HSE06 run on Ba2AlInSn2H2 in Pm finished: calculated density = 5.338 g/cm^3, mean nearest-neighbour (NN) spacing = 2.281 Å, mean nearest-neighbour distance of In = 1.945 Å, mean nearest-neighbour distance of Al = 1.718 Å
r2SCAN run on Mn6B2Si in Immm, Ni_Mn center (3-fold site), substituted fraction x = 1/24 (remark: doubtful: it includes the strain energy of another functional's geometry) finished: energy of substitution = -3.38 eV
PBEsol run on ScAg2InO4 in P-3m1 finished: elastic stiffness c13 = 91.03 GPa, elastic stiffness c33 = 338.0 GPa, elastic stiffness c44 = 12.14 GPa, VRH Poisson's ratio = 0.375
r2SCAN run on TiMoNi2Al4 in Pmm2, neutral Vac_Al center (next to 6 Al, 2 Mo, 2 Ni and 2 Ti), periodic cell with 32 atoms finished: D(E) averaged from about 0.4 eV below to about 0.4 eV above EF = 0.644 states/eV per atom
HSE06 run on Mg3CdZn2Se6 in Cm, neutral Vac_Mg center (site 2 of 3), periodic cell with 36 atoms finished: calculated max. energy gap near EF = 1.837 eV, calculated gap between the highest occupied and lowest unoccupied levels = 0.000 eV, largest on-site spin moment = 0.300 μ_B
PBEsol run on K2MnGeF6(10-10) in R-3, thickness t = 7.0 Å finished: ionization energy = 4.20 eV
LDA run on Nb4N5(110) in I4/m, thickness t = 9.7 Å finished: D(E) averaged from about 0.2 eV below to about 0.2 eV above EF = 0.233 states/eV per atom
OFR2 run on Co9AgCu2 in C2/m, Au_Cu center, substituted fraction x = 1/8 (remark: doubtful: it includes the strain energy of another functional's geometry) finished: energy of substitution = 0.10 eV
HSE06 run on Ti2Rh6B in Fm-3m (remark: doubtful: it includes the strain energy of another functional's geometry) finished: formation enthalpy = -0.86 eV/atom
MACE-MPA-0 (machine-learned potential) run on RhPd5Au3 in Imm2 finished: isotropic shear modulus μ (Hill approximation) = 47.70 GPa, isotropic Young's modulus in the Voigt–Reuss–Hill (VRH) scheme = 129.5 GPa, highest zone-center phonon frequency of the computed cell = 163.3 cm-1, ΔE_mix vs. I4/mmm RhPd8 and I4/mmm RhAu8 = -33.02 meV/atom, VRH Poisson's ratio = 0.358, longitudinal wave velocity of the polycrystalline aggregate = 3.925 km/s
PBEsol run on ZnAl3, (110) slab, slab thickness ca. 8 Å, Miller indices {100} in the underlying cubic lattice, Cd substitution at the outermost Al positions (remark: doubtful) finished: D(E) averaged from about 0.2 eV below to about 0.2 eV above EF = 0.362 states/eV per atom
LDA run on SrPd2Al in Pmmn, (010) surface, 6.9 Å film finished: WF = 3.50 eV